Calculated properties

[r²SCAN+rVV10 with independent particles and HSE06's gap] potassium lithium niobium selenide (K₂LiNbSe₄) (Fddd): variation of the optical absorption onset with polarisation = 0.24 eV, independent-particle electronic dielectric constant = 5.04, photovoltaic efficiency limit for an absorber thickness of 500 nm = 8.4 %, α(589 nm) = 0.00 per μm
[r²SCAN with independent particles and HSE06's gap] chalcopyrite ZnGeP₂: variation of the optical absorption onset with polarisation = 0.08 eV, independent-particle electronic dielectric constant = 9.93, photovoltaic efficiency limit for an absorber thickness of 500 nm = 10.3 %, α(589 nm) = 0.00 per μm; vs measured: electronic permittivity = 10.07 (chalcopyrite)
[r²SCAN with independent particles and G0W0's gap] ordered Mg₀.₇₅Hg₀.₂₅Te (P4̄3m): variation of the optical absorption onset with polarisation = 0.00 eV, independent-particle electronic dielectric constant = 5.71, photovoltaic efficiency limit for an absorber thickness of 30 nm = 4.06 %, α(589 nm) = 0.00 per μm
[r²SCAN+rVV10 with independent particles and HSE06's gap] AgMg2AlTe4 (I-42m): variation of the optical absorption onset with polarisation = 0.11 eV, independent-particle electronic dielectric constant = 6.10, photovoltaic efficiency limit for an absorber thickness of 500 nm = 7.3 %, α(589 nm) = 0.00 per μm
[r²SCAN with independent particles and HSE06's gap] CuIn3Sb2Te2 (P-4m2): variation of the optical absorption onset with polarisation = 0.01 eV, independent-particle electronic dielectric constant = 11.55, photovoltaic efficiency limit for an absorber thickness of 500 nm = 22.8 %, α(589 nm) = 16.23 per μm
[r²SCAN with independent particles and HSE06's gap] In2TeSe4 (I4/m): variation of the optical absorption onset with polarisation = 0.05 eV, independent-particle electronic dielectric constant = 9.31, photovoltaic efficiency limit for an absorber thickness of 500 nm = 16.6 %, α(589 nm) = 0.00 per μm
[r²SCAN with independent particles and HSEsol's gap] ThOTe (P4/nmm), gap: own, wavelength: 589, thickness: 500: variation of the optical absorption onset with polarisation = 1.13 eV, α(589 nm) = 5.87 per μm, photovoltaic efficiency limit for an absorber thickness of 500 nm = 12.3 %, independent-particle electronic dielectric constant = 9.80
[r²SCAN+U with independent particles and r²SCAN+U's gap] columbite-type V₂NiO₆ (Pbcn): variation of the optical absorption onset with polarisation = 0.01 eV, independent-particle electronic dielectric constant = 8.06, α(589 nm) = 0.00 per μm, photovoltaic efficiency limit for an absorber thickness of 50 nm = 11.6 %
[r²SCAN with independent particles and HSE06's gap] Pr₂O₂Te (I4/mmm), gap: HSE06, wavelength: 589, thickness: 500: variation of the optical absorption onset with polarisation = 0.53 eV, α(589 nm) = 0.00 per μm, photovoltaic efficiency limit for an absorber thickness of 500 nm = 3.8 %, independent-particle electronic dielectric constant = 6.13
[r²SCAN+rVV10 with independent particles and HSE06's gap] calcium tin telluride (CaSn₄Te₅) (I4/mmm): variation of the optical absorption onset with polarisation = 0.20 eV, independent-particle electronic dielectric constant = 33.20, photovoltaic efficiency limit for an absorber thickness of 500 nm = 15.4 %, α(589 nm) = 94.97 per μm
[r²SCAN with independent particles and HSE06's gap] half-Heusler NbRuSb (F-43m): variation of the optical absorption onset with polarisation = 0.00 eV, independent-particle electronic dielectric constant = 17.59
[r²SCAN+rVV10 with independent particles and HSE06's gap] silver indium telluride (AgIn₅Te₈) (P4̄2m), gap: HSE06, wavelength: 589, thickness: 500: variation of the optical absorption onset with polarisation = 0.30 eV, α(589 nm) = 9.84 per μm, photovoltaic efficiency limit for an absorber thickness of 500 nm = 29.7 %, independent-particle electronic dielectric constant = 9.13